DFT-PBEsol run on AgCuAl2Te4 (I-42m) finished: hole mass (harmonic mean over directions) = 0.205 m_e, shear modulus (Hill average) = 20.51 GPa, Young's modulus (Hill average) = 54.65 GPa, elastic constant C11 = 71.62 GPa, elastic constant C12 = 46.58 GPa